## Sr3MoO6 (space group P21/c, #14), (100) biaxial strain, ε = +2%
DFT (r2SCAN) results
remark: doubtful
harmonic average of the effective mass of holes over crystal directions: 4.154 m_0

## SrAl2SnO6 (space group P-3m1)
rev-vdW-DF2 results
remark: doubtful
harmonic average of the effective mass of holes over crystal directions: 3.765 m_0

## K2CaMnV2O8 (space group P-3m1, #164)
DFT (PBEsol) results
remark: doubtful
harmonic average of the effective mass of holes over crystal directions: 6.690 m_0

## 9R-BaSiO3
TM results
harmonic average of the effective mass of holes over crystal directions: 1.865 m_0